First-principles data

- reaction Ir(MeCp)(cod)* + O* → Ir(cyclo[CCH2CH2CHCHCH2CH2CH])(MeCp)* + OH* on Ir(100), cod: 1,5-cyclooctadiene: harmonic transition-state theory on rev-vdW-DF2 (remark: this method missed its lab check on barriers; a lower path, on which other bonds change too, may exist) base-10 logarithm of the per-site forward rate constant in s⁻¹ at 200 °C and unit coverages 7.1, base-10 logarithm of the per-site forward rate constant in s⁻¹ at 300 °C and unit coverages 8.1, base-10 logarithm of the per-site forward rate constant in s⁻¹ at 400 °C and unit coverages 8.9
- surface reaction AlClF* → AlCl* + F* on aluminum-terminated D023-ZrAl3(110): harmonic transition-state theory on r2SCAN+rVV10//rev-vdW-DF2 (remark: the same calculation in rev-vdW-DF2 missed its lab check on barriers) log10 of the forward rate coefficient in s⁻¹ at 200 °C 6.8, log10 of the forward rate coefficient in s⁻¹ at 300 °C 7.9, log10 of the forward rate coefficient in s⁻¹ at 400 °C 8.7, log10 of the site-normalized backward rate constant in s⁻¹ at unit coverages, 300 °C 9.6
- Al(CH3CH(CH2)CH3)(Cp)* decomposition to Al(Cp)* and CH3CH(CH2)CH3* on RhAl(110) (Al/Rh-terminated): harmonic transition-state theory on RPBE//rev-vdW-DF2 (remark: an adsorbate's ring lies on the surface, and has nearly left its metal) log10 of the forward rate coefficient in s⁻¹ at 200 °C 5.0, log10 of the forward rate coefficient in s⁻¹ at 300 °C 6.6, log10 of the forward rate coefficient in s⁻¹ at 400 °C 7.7
- the reaction Rh(C2H4)2(acac)* → Rh(CH3C(O)CHC(CH2)O)(C2H4)2* + H* on Rh(111) precovered with 7.6 CO per nm², 1.57 nm² cell, acac: acetylacetonate: harmonic transition-state theory on optB88-vdW//rev-vdW-DF2 (remark: the same calculation in rev-vdW-DF2 missed its lab check on clean surfaces' barriers; may be too fast, as any rise to the separated fragments isn't counted) log10 of the forward rate coefficient in s⁻¹ at 200 °C 6.8, log10 of the forward rate coefficient in s⁻¹ at 300 °C 7.9, log10 of the forward rate coefficient in s⁻¹ at 400 °C 8.6
- the reaction Ru(C6H6)(chd)* → Ru(cyclo[CCHCHCHCHCH])(chd)* + H* on Ru(10-15), chd: 1,3-cyclohexadiene: harmonic transition-state theory on optB88-vdW//rev-vdW-DF2 (remark: the same calculation in rev-vdW-DF2 missed its lab check on barriers; an adsorbate's ring lies on the surface, and has nearly left its metal) log10 of the forward rate coefficient in s⁻¹ at 200 °C 11.2, log10 of the forward rate coefficient in s⁻¹ at 300 °C 11.6, log10 of the forward rate coefficient in s⁻¹ at 400 °C 11.8, log10 of the site-normalized backward rate constant in s⁻¹ at unit coverages, 300 °C -6.5
- reaction Mo(CH2CHCH2)Cp(CO)2* + O* → MoCp(CO)2* + CH2CH(CH2)O* on Mo(321) precovered with 10.8 O per nm², supercell area of 1.67 nm²: harmonic transition-state theory on r2SCAN+rVV10//rev-vdW-DF2 (remark: the same calculation in rev-vdW-DF2 missed its lab check on clean surfaces' barriers; an adsorbed state may be short-lived; it may split as it lands; the barrier may be far too high, as the path may not begin at the reactant's lowest pose; the surface itself rearranges; the program warned about an electronic state; the layer rearranges into a higher form than its reference, and a lower one may exist; the path's real top is probably higher; only an estimate, as no saddle converged; may be too fast, as any rise to the separated fragments isn't counted; further bonds break past the saddle) base-10 logarithm of the per-site forward rate constant in s⁻¹ at 200 °C and unit coverages -36.2, base-10 logarithm of the per-site forward rate constant in s⁻¹ at 300 °C and unit coverages -27.8, base-10 logarithm of the per-site forward rate constant in s⁻¹ at 400 °C and unit coverages -21.9
- Ni(CH3N(CH2)CH2CH2N(CH3)CH3)* → Ni* + CH3N(CH2)CH2CH2N(CH3)CH3* on the Al-terminated NiAl(100) surface: harmonic transition-state theory on r2SCAN+rVV10//rev-vdW-DF2 (remark: the same calculation in rev-vdW-DF2 missed its lab check on barriers; the barrier may be far too high, as the top wasn't joined to the reactant; no saddle, as the path falls straight to the products) log10 of the forward rate coefficient in s⁻¹ at 200 °C 4.2, log10 of the forward rate coefficient in s⁻¹ at 300 °C 5.8, log10 of the forward rate coefficient in s⁻¹ at 400 °C 6.9, log10 of the site-normalized backward rate constant in s⁻¹ at unit coverages, 300 °C 10.2
- the reaction CHOH* → COH* + H* on Hf/N-terminated HfN(100): harmonic transition-state theory on optB88-vdW//rev-vdW-DF2 (remark: the same calculation in rev-vdW-DF2 missed its lab check on barriers) log10 of the forward rate coefficient in s⁻¹ at 200 °C 0.0, log10 of the forward rate coefficient in s⁻¹ at 300 °C 2.2, log10 of the forward rate coefficient in s⁻¹ at 400 °C 3.7, log10 of the site-normalized backward rate constant in s⁻¹ at unit coverages, 300 °C 5.0